First-principles data

crystal  space group  theory  result
C$_4$H$_6$Cl$_4$Cu$_4$N$_4$  P2$_1$/c  r2SCAN+rVV10  bulk/shear modulus ratio 2.68; longitudinal acoustic velocity 4.04 km/s; transverse elastic wave velocity v$_t$ 2.02 km/s; average sound speed v$_{avg}$ 2.26 km/s; T$_D$ 289 K; theoretical minimum κ$_L$ 0.83 W/(m K)
AgCrSe2  P-3m1  r²SCAN  V$_{zz}$(Se) -0.34 ×10²¹ V/m²; asymmetry parameter of the electric field gradient at Se 0.00
C10H18O6  P21/c  r2SCAN+rVV10  hole effective mass at 27° from the a axis 6.4 m₀; m$_h$* (∥ b) 8.0 m₀; hole effective mass m$_h$* at 8° to the [10−1] axis 16 m₀
La$_2$Cu$_4$ZnGe$_3$  P-4m2  r²SCAN  N(E$_F$) 0.39 per eV per atom